First-principles data

Formula, Case, Method, Minimum adsorbate–surface C–Al distance [Å], Minimum adsorbate–surface O–Al distance [Å], Intra-adsorbate C–O bond length [Å]
CO adsorbed on Al-terminated γ-TiAl(110) precovered with 17.5 Al per nm², 1.37 nm² surface supercell, rev-vdW-DF2, 2.03, 1.94, 1.51